Simulation summary

| crystal | case | theory | remark | result |
|---|---|---|---|---|
| thermal ALD of Mo onto the Mo(110) surface, MoCp2Cl2 pulse then Si₂H₆ pulse | doses: 10 Pa for 2 s then 100 Pa for 10 s, with 5 s purges | a mean-field microkinetic model on RPBE//rev-vdW-DF2 (worse than guessing on published processes) | this model missed its lab check; the precursor already loosens a ligand as it lands; the model has no sink for the precursor's carbon, so any that stays limits growth; no growth of Mo, with solid MoSi2 favoured; that may be false, as this functional puts deposition too far uphill | net number of Mo atoms deposited per unit area per cycle at 200 °C 0.00 atoms/nm²; net number of Mo atoms deposited per unit area per cycle at 300 °C 0.00 atoms/nm²; net number of Mo atoms deposited per unit area per cycle at 400 °C 0.00 atoms/nm² |
| thermal MoSi₂ ALD on Si-terminated hexagonal MoSi₂(10-11) using a Mo(CO)₆/SiH₃N(CH₃)₂ pulse sequence | doses: 10 Pa for 2 s then 100 Pa for 10 s, with 5 s purges | a mean-field microkinetic model on optB88-vdW//rev-vdW-DF2 (worse than guessing on published processes) | this model missed its lab check; the model has no sink for the precursor's carbon, so any that stays limits growth; saturation is unsure, as dense layers rebuild the surface; no growth of MoSi2, with solid SiC favoured; that may be false, as this functional puts deposition too far uphill | net number of Mo atoms deposited per unit area per cycle at 100 °C 0.00 atoms/nm²; net number of Si atoms deposited per unit area per cycle at 100 °C 0.00 atoms/nm² |
| thermal ALD of Mo₂N by sequential MoBr₄ and then (CH₃)₂NNH₂ exposures on Mo/N-terminated β-phase Mo₂N(001) | doses: 10 Pa for 2 s then 100 Pa for 10 s, with 5 s purges | a mean-field microkinetic model on optB88-vdW//rev-vdW-DF2 (worse than guessing on published processes) | this model missed its lab check; the model lacks some of a nitride's states, so a lack of growth may be false; growth from the precursor alone may be false; saturation is unsure, as dense layers rebuild the surface; no growth of Mo2N, with solid C favoured; that may be false, as this functional puts deposition too far uphill; not yet steady | net number of Mo atoms deposited per unit area per cycle at 200 °C 0.00 atoms/nm²; net number of N atoms deposited per unit area per cycle at 200 °C 0.029 atoms/nm²; net number of Mo atoms deposited per unit area per cycle at 400 °C 0.030 atoms/nm²; net number of N atoms deposited per unit area per cycle at 400 °C 0.030 atoms/nm² |
| AB-type thermal ALD process for Mo₅Si₃ on Si-terminated Mo₅Si₃(110) (A = Mo(N(CH₃)₂)4, B = SiH₃Cl) | doses: 10 Pa for 2 s then 100 Pa for 10 s, with 5 s purges | a mean-field microkinetic model on rev-vdW-DF2 (worse than guessing on published processes) | this model missed its lab check; growth from the precursor alone may be false; the model has no sink for the precursor's carbon, so any that stays limits growth; saturation is unsure, as dense layers rebuild the surface; no growth of Mo5Si3, with solid SiC favoured; that may be false, as this functional puts deposition too far uphill; the precursor alone deposits more if its residues can form a compound; not yet steady | net number of Mo atoms deposited per unit area per cycle at 300 °C 0.044 atoms/nm²; net number of Si atoms deposited per unit area per cycle at 300 °C 0.088 atoms/nm² |